indium gallium aluminum antimonide InGaAlSb₃ in Imm2; DFT (PBEsol); crystal density: 5.189 g/cm^3; average distance from each atom to its closest neighbor: 2.692 angstrom; length of lattice vector a: 4.430 angstrom; cell length b: 4.437 angstrom; c: 18.78 angstrom; shortest Ga nearest-neighbor distance: 2.666 angstrom
zirconium nitride ZrN in P6₃/mmc; optB88-vdW; lowest optical phonon frequency at Γ (imaginary shown as negative): 171.6 1/cm